DFT results

ScAgS2 (space group P3m1)
functional: GGA-PBEsol
me*: 0.82 m_e

SnPb5S2Te4 (space group Cm)
functional: HSE06
remark: doubtful
me*: 0.20 m_e